Computed values

We ran OFR2 on ZrHf2Ru3 [P4/mmm] and found that its D(E) averaged from about 0.2 eV below to about 0.2 eV above EF is 0.228 states/eV per atom.
When α-magnesium sesquicarbide (-2.4% biaxial strain in the (001) plane) is calculated with r2SCAN meta-GGA, the maximum first-shell bond length around carbon is 1.319 angstrom and the ε⊥ (normal to the (001) plane) is 2.216 %.